Calculated properties

Task: estimate the PBEsol result for TaSi2 (#180) (cell parameters taken from TaGe2).
Answer: average nearest-neighbor distance 2.642 Å and ⟨dNN⟩ (Si site, 10-fold coordination) 2.772 Å